PBEsol on HSE06 geometries gives a Mo dopant on a Hf site in monoclinic HfO2 (charge -2, spin 1, about C1 symmetry, nucleus: Hf with 7 O at 1.99 to 2.28 Å, 3.93 Å from the atom with the most spin) (remark: hardly checked against measurements for such a metal; this charge is never the stable one; the isotropic part lacks core polarization) a ¹⁷⁷Hf isotropic hyperfine parameter a_iso of 5.55 MHz and a ¹⁷⁷Hf dipolar HFC A_dip (A∥ = A_iso + 2A_dip) of 0.42 MHz.

HSE06 gives a La dopant on a Zr site in ordered Hf0.5Zr0.5O2 (#7) (polar orthorhombic phase, Hf and Zr in alternate (001) planes, charge 0, spin 1/2, about C1 symmetry, nucleus: Hf with 7 O at 2.02 to 2.27 Å, 4.02 Å from the atom with the most spin) (remark: a lower, rearranged state exists; the isotropic part lacks core polarization) a ¹⁷⁷Hf isotropic hyperfine parameter a_iso of 16.1 MHz and a ¹⁷⁷Hf dipolar HFC A_dip (A∥ = A_iso + 2A_dip) of 4.93 MHz.

PBEsol on HSE06 geometries gives a vacancy of O next to a vacancy of Si in HfSiO4 (I41/amd) (charge -1, spin 1/2, about C1 symmetry, nucleus: Hf with 8 O at 2.05 to 2.27 Å, 2.05 Å from the atom with the most spin) (remark: this charge is never the stable one; the isotropic part lacks core polarization) a ¹⁷⁷Hf isotropic hyperfine parameter a_iso of -5.83 MHz and a ¹⁷⁷Hf dipolar HFC A_dip (A∥ = A_iso + 2A_dip) of 2.96 MHz.